Computed values

formula & space group & system & method & result \\
\hline
ordered Sc$_{0.75}$In$_{0.25}$N & C2/m & -1% biaxial strain parallel to (001) & PBE & atomic volume 11.8 A^3/atom \\
Cu$_2$TlSe$_2$ & I4/mmm & - & PBE & average DOS within approximately ±0.2 eV of the Fermi level 0.490 states/eV per atom \\